Computed values

* La substituting for Hf paired with an O vacancy at the 180° domain wall on (100) in polar orthorhombic (Pca2₁) Hf0.5Zr0.5O2, tetragonal pattern flipped across the wall, polar layers lined up, alternating cation planes stacked along c, complex in the +1 charge state occupying (0, 0, 0) and (0.25, -0.25, 0.25) of the nonpolar parent structure, 3-coordinated oxygen site, one complex every 51 Å² of wall: HSE06 on r2SCAN+rVV10 geometries (remark: not checked against measurements; the defect changes its form as the wall passes; a layer can be half reversed, so the wall's places are only nominal; the defect's form is only metastable; the wall slides freely from some places; uncorrected for its images' field, which can attract the wall) binding energy of the defect to the domain wall, positive for attraction 1.652 eV
* vacant O site at the 180° domain wall lying in the (100) plane of the polar o-phase (Pca2₁) of ZrO2, with the tetragonal pattern reversed and the polar layers in register, charge 0, defect at (0.25, 0.75, 0.25) of the non-polar parent's cell, 3-fold O site, one defect per 51 Å² of wall: HSE06 on r2SCAN+rVV10 geometries (remark: not checked against measurements; the wall slides freely from some places) binding energy of the defect to the domain wall, positive for attraction 0.363 eV
* boron replacing aluminum paired with oxygen replacing nitrogen at the 180-degree domain wall on (10-10) in wurtzite AlN, (10-10) IDB*, defect charge q = +1, sites (0.333, 0.667, 0) and (0.333, 0.667, -0.5) referred to the non-polar parent structure, wall area per defect 93 Å²: PBEsol on r2SCAN+rVV10 geometries (remark: not checked against measurements; uncorrected for its images' field, which can attract the wall) binding energy of the defect to the domain wall, positive for attraction -0.002 eV, magnitude of the defect energy difference between the two domains 0.443 eV
* Sc_Al substitutional defect at the 180° DW on (21-30) in wz-AlN, IDB* wall with one kink per 2.5 unit cells, moving by kink propagation, q = 0, wall area per defect 82 Å²: r2SCAN on r2SCAN+rVV10 geometries (remark: not checked against measurements) binding energy of the defect to the domain wall, positive for attraction 0.068 eV, magnitude of the defect energy difference between the two domains 0.000 eV
* Mg in place of Al at the 180° domain wall on (10-10) in wurtzite AlN, the zigzag inversion boundary IDB*, charge -1, one defect per 185 Å² of wall: PBEsol on r2SCAN+rVV10 geometries (remark: not checked against measurements; uncorrected for its images' field, which can attract the wall) binding energy of the defect to the domain wall, positive for attraction 0.086 eV, magnitude of the defect energy difference between the two domains 0.000 eV
* F in place of O at the 180° domain wall on (010) in polar orthorhombic (Pca21) Hf0.5Zr0.5O2, with the tetragonal pattern reversed and the polar layers in register, which is locally Pbca, cations ordered in planes that alternate along c, charge +1, defect at (0.25, 0.75, 0.25) of the non-polar parent's cell, 3-fold O site, one defect per 53 Å² of wall: r2SCAN+rVV10 (remark: not checked against measurements; uncorrected for its images' field, which can attract the wall) binding energy of the defect to the domain wall, positive for attraction 0.004 eV, magnitude of the defect energy difference between the two domains 0.000 eV
* Be in place of Hf at the 180° domain wall on (010) in polar orthorhombic (Pca21) Hf0.5Zr0.5O2, with the tetragonal pattern reversed and the polar layers in register, which is locally Pbca, cations ordered in planes that alternate along c, charge -2, defect at (0, 0, 0) of the non-polar parent's cell, one defect per 53 Å² of wall: r2SCAN+rVV10 (remark: not checked against measurements; the two domains differ here, though by symmetry they shouldn't; uncorrected for its images' field, which can attract the wall) binding energy of the defect to the domain wall, positive for attraction 0.009 eV, magnitude of the defect energy difference between the two domains 0.035 eV
* Ca in place of Hf paired with a vacancy of O at the 180° domain wall on (010) in polar orthorhombic (Pca21) Hf0.5Zr0.5O2, with the tetragonal pattern reversed and the polar layers in register, which is locally Pbca, cations ordered in planes that alternate along c, charge 0, defect at (0, 0, 0) and (0.25, -0.25, 0.25) of the non-polar parent's cell, 3-fold O site, one defect per 53 Å² of wall: PBEsol on r2SCAN+rVV10 geometries (remark: not checked against measurements) binding energy of the defect to the domain wall, positive for attraction 0.084 eV, magnitude of the defect energy difference between the two domains 0.000 eV
* substitutional titanium at the Zr site in the 180° polarization domain wall lying on (010) in Pca2_1 ZrO2, same tetragonal distortion in both domains, no polar-layer offset, q = 0, defect at nonpolar parent coordinates (0, 0, 0), 54 Å² of DW per defect: LDA on r2SCAN+rVV10 geometries (remark: not checked against measurements) binding energy of the defect to the domain wall, positive for attraction 0.092 eV, magnitude of the defect energy difference between the two domains 0.001 eV
* wurtzite AlN with a nitrogen vacancy at a 180° domain wall on the (10-10) plane, zigzag polarity inversion boundary (IDB*), +2% biaxial strain normal to [0001], defect charge +1 e, one defect for every 93 Å² of boundary: PBEsol on r2SCAN+rVV10 geometries (remark: not checked against measurements; uncorrected for its images' field, which can attract the wall) binding energy of the defect to the domain wall, positive for attraction 0.168 eV, magnitude of the defect energy difference between the two domains 0.000 eV
* protonic defect (H⁺ bound to O) at the 180° domain wall parallel to (10-10) in wurtzite ZnO, zigzag IDB*, defect charge +1 e, 1 defect/101 Å² of domain wall: r2SCAN on r2SCAN+rVV10 geometries (remark: not checked against measurements; the defect partly reverses its neighbours; uncorrected for its images' field, which can attract the wall) binding energy of the defect to the domain wall, positive for attraction 0.366 eV, magnitude of the defect energy difference between the two domains 0.000 eV
* Hf in place of Zr at the 180° domain wall on (100) in polar orthorhombic (Pca21) ZrO2, with the tetragonal pattern kept and the polar layers in register, charge 0, defect at (0, 0, 0) of the non-polar parent's cell, one defect per 51 Å² of wall: LDA on r2SCAN+rVV10 geometries (remark: not checked against measurements; the fixed cell favours places midway through a step) binding energy of the defect to the domain wall, positive for attraction 0.000 eV
* Si in place of Al paired with C in place of N at the 180° domain wall on (21-30) in wurtzite AlN, an IDB* with a kink every 2½ cells, whose step moves those kinks, charge 0, defect at (0.333, 0.667, 0) and (-0.333, 0.333, 0) of the non-polar parent's cell, one defect per 82 Å² of wall: r2SCAN+rVV10 (remark: not checked against measurements) binding energy of the defect to the domain wall, positive for attraction 0.069 eV, magnitude of the defect energy difference between the two domains 0.000 eV
* substitutional yttrium at the Hf site in the 180° polarization domain wall lying on (010) in Pca2_1 Hf0.5Zr0.5O2, with the tetragonal pattern kept and the polar layers in register, cations ordered in planes that alternate along c, at -2% biaxial strain across the polar axis, charge -1, defect at (0, 0, 0) of the non-polar parent's cell, one defect per 53 Å² of wall: PBEsol on r2SCAN+rVV10 geometries (remark: not checked against measurements; the periodic cell distorts the wall's potential step; a lower state, in which the wall leaves or distant rows reverse, isn't counted; uncorrected for its images' field, which can attract the wall) binding energy of the defect to the domain wall, positive for attraction 0.330 eV
* Mg in place of Al paired with Hf in place of Al at the 180° domain wall on (11-20) in wurtzite AlN, the armchair inversion boundary, charge 0, defect at (0.333, 0.667, 0) and (-0.333, 0.333, -0.5) of the non-polar parent's cell, one defect per 107 Å² of wall: r2SCAN on r2SCAN+rVV10 geometries (remark: not checked against measurements) binding energy of the defect to the domain wall, positive for attraction 0.013 eV, magnitude of the defect energy difference between the two domains 0.064 eV
* Si_Al substitutional defect at the 180° DW on (10-10) in wz-AlN, zigzag polarity inversion boundary (IDB*), +4% biaxial strain normal to [0001], defect charge +1 e, one defect for every 94 Å² of boundary: HSE06 on r2SCAN+rVV10 geometries (remark: not checked against measurements; uncorrected for its images' field, which can attract the wall) binding energy of the defect to the domain wall, positive for attraction 0.065 eV, magnitude of the defect energy difference between the two domains 0.000 eV
* scandium replacing gallium paired with oxygen replacing nitrogen at the 180-degree domain wall on (21-30) in wurtzite GaN, IDB* with kinks 2.5 u.c. apart, migration step = shift of the existing kinks, q = +1, r_1 = (0.333, 0.667, 0), r_2 = (0.333, 0.667, -0.5) (fractional, nonpolar parent cell), A_wall = 87 Å² per defect: r2SCAN+rVV10 (remark: not checked against measurements; uncorrected for its images' field, which can attract the wall) binding energy of the defect to the domain wall, positive for attraction 0.098 eV, magnitude of the defect energy difference between the two domains 0.305 eV
* vacant O site at the 180° domain wall lying in the (010) plane of the polar o-phase (Pca2₁) of Hf0.5Zr0.5O2, tetragonal displacement pattern kept, polar layers unshifted, cations ordered on alternate (001) planes, +2 charge state, defect at (x, y, z) = (0.25, 0.75, 0.25) of the nonpolar parent cell, 3-fold O site, areal defect density 1/(53 Å²) on the wall: PBEsol on r2SCAN+rVV10 geometries (remark: not checked against measurements; the wall slides freely from some places; the wall is held partway through a step, so it depends on the defects' spacing; uncorrected for its images' field, which can attract the wall) binding energy of the defect to the domain wall, positive for attraction 0.523 eV
* vacant O site at the 180° domain wall lying in the (010) plane of the polar o-phase (Pca2₁) of HfO2, with the tetragonal pattern kept and the polar layers in register, at -1% biaxial strain across the polar axis, charge +2, defect at (0.25, 0.25, 0.25) of the non-polar parent's cell, 4-fold O site, one defect per 53 Å² of wall: PBEsol on r2SCAN+rVV10 geometries (remark: not checked against measurements; the wall slides freely from some places; the wall is held partway through a step, so it depends on the defects' spacing; uncorrected for its images' field, which can attract the wall) binding energy of the defect to the domain wall, positive for attraction 0.850 eV
* Mg substituting for Hf paired with an O vacancy at the 180° domain wall on (010) in polar orthorhombic (Pca2₁) Hf0.5Zr0.5O2, with the tetragonal pattern reversed and the polar layers in register, which is locally Pbca, cations ordered in planes that alternate along c, charge 0, defect at (0, 0, 0) and (0.25, -0.25, 0.25) of the non-polar parent's cell, 3-fold O site, one defect per 53 Å² of wall: PBEsol on r2SCAN+rVV10 geometries (remark: not checked against measurements) binding energy of the defect to the domain wall, positive for attraction 0.037 eV, magnitude of the defect energy difference between the two domains 0.000 eV
* Mg in place of Li at the 180° domain wall on (11-20) in R3c LiNbO3, the Y wall, charge +1, defect at (0.25, 0.25, 0.25) of the non-polar parent's rhombohedral cell, one defect per 82 Å² of wall: HSE06 on r2SCAN+rVV10 geometries (remark: not checked against measurements; uncorrected for its images' field, which can attract the wall) binding energy of the defect to the domain wall, positive for attraction 0.004 eV, magnitude of the defect energy difference between the two domains 0.001 eV
* V_Al–O_N defect pair at the 180° domain wall on the (21-30) plane of wurtzite AlN, IDB* with kinks 2.5 u.c. apart, migration step = shift of the existing kinks, q = -2, r_1 = (0.333, 0.667, 0), r_2 = (0.333, 0.667, -0.5) (fractional, nonpolar parent cell), A_wall = 82 Å² per defect: PBEsol on r2SCAN+rVV10 geometries (remark: not checked against measurements; the defect partly reverses its neighbours; uncorrected for its images' field, which can attract the wall) binding energy of the defect to the domain wall, positive for attraction 0.292 eV, magnitude of the defect energy difference between the two domains 0.819 eV
* Ge in place of Zr at the 180° domain wall on (010) in polar orthorhombic (Pca21) ZrO2, with the tetragonal pattern kept and the polar layers in register, charge 0, defect at (0, 0, 0) of the non-polar parent's cell, one defect per 54 Å² of wall: HSE06 on r2SCAN+rVV10 geometries (remark: not checked against measurements; the wall slides freely from some places) binding energy of the defect to the domain wall, positive for attraction 0.662 eV
* Al in place of Zn at the 180° domain wall on (11-20) in wurtzite ZnO, the armchair inversion boundary, charge +1, one defect per 116 Å² of wall: r2SCAN+rVV10 (remark: not checked against measurements; uncorrected for its images' field, which can attract the wall) binding energy of the defect to the domain wall, positive for attraction 0.053 eV, magnitude of the defect energy difference between the two domains 0.000 eV
* S in place of O at the 180° domain wall on (21-30) in wurtzite ZnO, an IDB* with a kink every 2½ cells, whose step moves those kinks, charge 0, one defect per 89 Å² of wall: r2SCAN+rVV10 (remark: not checked against measurements) binding energy of the defect to the domain wall, positive for attraction 0.017 eV, magnitude of the defect energy difference between the two domains 0.000 eV
* Gd substituting for Hf paired with an O vacancy at the 180° domain wall on (010) in polar orthorhombic (Pca2₁) Hf0.5Zr0.5O2, with the tetragonal pattern reversed and the polar layers in register, which is locally Pbca, cations ordered in planes that alternate along c, charge +1, defect at (0, 0, 0) and (0.25, -0.25, -0.25) of the non-polar parent's cell, 3-fold O site, one defect per 53 Å² of wall: HSE06 on r2SCAN+rVV10 geometries (remark: not checked against measurements; the defect partly reverses its neighbours; the defect changes its form as the wall passes; a layer can be half reversed, so the wall's places are only nominal; the defect's form is only metastable; uncorrected for its images' field, which can attract the wall) binding energy of the defect to the domain wall, positive for attraction -0.062 eV
* Zn_Al substitutional defect at the 180° DW on (11-20) in wz-AlN, armchair-oriented inversion boundary, net defect charge -1 e, 107 Å² of interface per defect: r2SCAN+rVV10 (remark: not checked against measurements; uncorrected for its images' field, which can attract the wall) binding energy of the defect to the domain wall, positive for attraction 0.016 eV, magnitude of the defect energy difference between the two domains 0.000 eV
* N in place of O at the 180° domain wall on (100) in polar orthorhombic (Pca21) HfO2, with the tetragonal pattern kept and the polar layers in register, charge -1, defect at (0.25, 0.75, 0.25) of the non-polar parent's cell, 3-fold O site, one defect per 51 Å² of wall: LDA on r2SCAN+rVV10 geometries (remark: not checked against measurements; the fixed cell favours places midway through a step; uncorrected for its images' field, which can attract the wall) binding energy of the defect to the domain wall, positive for attraction 0.081 eV
* vacancy of Li at the 180° domain wall on (11-20) in R3c LiNbO3, wall of Y type, charge -1, defect at (0.25, 0.25, 0.25) in the non-polar parent phase's rhombohedral cell, coverage of one defect per 82 Å² of wall: r2SCAN+rVV10 (remark: not checked against measurements; uncorrected for its images' field, which can attract the wall) binding energy of the defect to the domain wall, positive for attraction 0.107 eV, magnitude of the defect energy difference between the two domains 0.001 eV
* C_N substitutional defect at the 180° DW on (10-10) in wz-AlN, zigzag polarity inversion boundary (IDB*), +4% biaxial strain normal to [0001], defect charge -1 e, one defect for every 94 Å² of boundary: PBEsol on r2SCAN+rVV10 geometries (remark: not checked against measurements; uncorrected for its images' field, which can attract the wall) binding energy of the defect to the domain wall, positive for attraction 0.054 eV, magnitude of the defect energy difference between the two domains 0.000 eV
* Ta substituting for Ti at the 180° domain wall on (100) in tetragonal BaTiO3, a, b lattice-matched to SrTiO3, defect charge +1 e, position (0.5, 0.5, 0.5) in fractions of the non-polar parent unit cell, 1 defect/65 Å² of domain wall: LDA on r2SCAN+rVV10 geometries (remark: not checked against measurements; uncorrected for its images' field, which can attract the wall) binding energy of the defect to the domain wall, positive for attraction 0.006 eV, magnitude of the defect energy difference between the two domains 0.000 eV
* proton bound to O at the 180° domain wall on (11-20) in R3c LiTaO3, wall of Y type, charge +1, defect at (0.625, 0.875, 0.25) in the non-polar parent phase's rhombohedral cell, coverage of one defect per 81 Å² of wall: r2SCAN+rVV10 (remark: not checked against measurements; the defect changes its form as the wall passes; uncorrected for its images' field, which can attract the wall) binding energy of the defect to the domain wall, positive for attraction 0.132 eV, magnitude of the defect energy difference between the two domains 0.002 eV